[HSE06] Li2K2SeTe (space group P4mm), neutral missing Se atom (v_Se), 48 atoms/cell (remark: doubtful): computed E_LUMO − E_HOMO = 1.343 eV
[HSE06] SnMg3SrN4 (space group Cm), neutral missing Mg atom (v_Mg) (site 3 of 3), 27 atoms/cell: computed E_LUMO − E_HOMO = 0.221 eV, total spin moment per cell = 2 Bohr magnetons, largest atomic spin magnetic moment = 0.556 Bohr magnetons
[r2SCAN50] Cs2Rb2OBr2 (space group I4/mmm), neutral Br vacancy, 35-atom cell: computed E_LUMO − E_HOMO = 2.146 eV, total spin moment per cell = 1 Bohr magnetons, largest atomic spin magnetic moment = 0.013 Bohr magnetons
[HSE06] Ga2In5AsSb6 (space group Cm), Ga-site Ge (Ge_Ga) (next to 1 As and 3 Sb), site fraction 1/6: computed E_LUMO − E_HOMO = 0.000 eV
[r2SCAN+D3(BJ)] Rh2BaF12 (space group P-1), neutral missing Rh atom (v_Rh), 30 atoms/cell: computed E_LUMO − E_HOMO = 0.018 eV
[HSE06+D3(BJ)] Sn5S8Se2 (space group P-3m1), S-site Br (Br_S) (site 3 of 4), site fraction 1/24: computed E_LUMO − E_HOMO = 0.000 eV
[mBEEF] NbCoSr2O6 (space group Fm-3m), neutral missing Sr atom (v_Sr), 40 atoms/cell (remark: doubtful: the cells may be in different spin or electronic states, so their differences needn't come from the stated change): computed E_LUMO − E_HOMO = 0.000 eV
[HSE06] C (carbon) (space group R-3m), Ge at a substitutional site (Ge_C) (site 2 of 2), site fraction 1/52: computed E_LUMO − E_HOMO = 0.077 eV
[HSE06] In2Ga4PSb5 (space group P3m1), As substituting for Sb (site 1 of 5), 1 in 20: computed E_LUMO − E_HOMO = 0.000 eV
[DD-r2SCANH] ilmenite cadmium metastannate, Sn-site Cr (Cr_Sn), site fraction 1/8: computed E_LUMO − E_HOMO = 2.606 eV, total spin moment per cell = 2 Bohr magnetons, largest atomic spin magnetic moment = 2.165 Bohr magnetons
[HSE06] MoHfSb4 (space group Cm), Sb-site Sn (Sn_Sb) (next to 3 Hf and 2 Mo), site fraction 1/32: computed E_LUMO − E_HOMO = 0.000 eV
[HSE06] BiIn2IrO8 (space group Cmmm) (remark: not the ground state; doubtful: the k-points may have missed a band edge, or a crossing of bands): computed E_LUMO − E_HOMO = 1.413 eV
[r2SCAN] alpha-cristobalite SiO2 (space group P41212), Ir substituting for Si, 1 in 8: computed E_LUMO − E_HOMO = 1.406 eV
[r2SCANh] K2NaBP2 (space group C2/m), Sr substituting for K (6-fold site), 1 in 12: computed E_LUMO − E_HOMO = 0.000 eV, total spin moment per cell = 1 Bohr magnetons, largest atomic spin magnetic moment = 0.061 Bohr magnetons
[mBEEF] Ga3In3As2Sb4 (space group Pmm2), Ga-site Si (Si_Ga) (site 1 of 3), site fraction 1/6: computed E_LUMO − E_HOMO = 0.000 eV
[LDA] In6NP3As2 (space group Pm), neutral missing In atom (v_In) (site 5 of 6), 24 atoms/cell: computed E_LUMO − E_HOMO = 0.000 eV
[HSE06] B4P3Sb (space group Amm2), neutral missing P atom (v_P) (site 1 of 2), 64 atoms/cell (remark: doubtful: the moment doesn't fit the electron count, so bands are partly filled on this k-mesh): computed E_LUMO − E_HOMO = 0.000 eV, total spin moment per cell = 0.750 Bohr magnetons, largest atomic spin magnetic moment = 0.172 Bohr magnetons
[GW (G₀W₀@r2SCAN)] wolframite-type indium orthovanadate (space group P2/c), In-site Ru (Ru_In), site fraction 1/8: computed E_LUMO − E_HOMO = 1.154 eV
[PBEsol] GaCd2CuS4 (space group Cm), neutral Cu on the Ga site (Cu_Ga), 32 atoms/cell: computed E_LUMO − E_HOMO = 0.000 eV
[BLYP] Li4NCl (space group C2/m), Mn substituting for Li (6-fold site), under -1.5% of biaxial strain in the (10-10) plane (on the ordered crystal's own axes), 1 in 16: computed E_LUMO − E_HOMO = 0.000 eV
[HSE06] GaIn5PSb5 (space group Cm): computed E_LUMO − E_HOMO = 0.088 eV
[PBEsol] wurtzite zinc telluride, Zn-site Fe (Fe_Zn), x_Fe = 12.5%: computed E_LUMO − E_HOMO = 0.000 eV
[vdW-DF2] Sr3Bi2 (tristrontium dibismuthide) (space group R-3c), Bi-site Sn (Sn_Bi), site fraction 1/12: computed E_LUMO − E_HOMO = 0.000 eV
[PBEsol0] AlInPAs (space group R3m), neutral Al on the P site (Al_P) (next to 1 Al and 3 In), 32 atoms/cell: computed E_LUMO − E_HOMO = 0.000 eV
[r2SCAN+rVV10] AuCrSe4 (space group P2/m): computed E_LUMO − E_HOMO = 0.158 eV
[PBEsol] AlIn7As8 (space group Pmm2), As-site Si (Si_As) (site 5 of 6), x_Si = 6.25%: computed E_LUMO − E_HOMO = 0.000 eV
[MS1] W2AgErO8 (space group C2/m), neutral missing O atom (v_O) (site 1 of 5), 24 atoms/cell: computed E_LUMO − E_HOMO = 0.801 eV
[HSE06] Sn2Ge4SeTe5 (space group Pm), neutral missing Te atom (v_Te) (site 5 of 5), 48 atoms/cell: computed E_LUMO − E_HOMO = 0.000 eV
[HSE06] hexagonal perovskite Nb4Ba5O15, Nb-site Ru (Ru_Nb) (6-fold site), site fraction 1/4: computed E_LUMO − E_HOMO = 2.399 eV, total spin moment per cell = 3 Bohr magnetons, largest atomic spin magnetic moment = 2.079 Bohr magnetons
[vdW-DF2] GaIn5Sb6 (space group Cm), Sb-site Te (Te_Sb) (site 4 of 6), site fraction 1/18: computed E_LUMO − E_HOMO = 0.000 eV
[HSE06+D3(BJ)] NbW2ReSe8 (space group Imm2), neutral F interstitial, 24-atom cell: computed E_LUMO − E_HOMO = 0.000 eV
[HSE06] TiSi2-type Al2Ru, Ru-site Be (Be_Ru), site fraction 1/8: computed E_LUMO − E_HOMO = 0.000 eV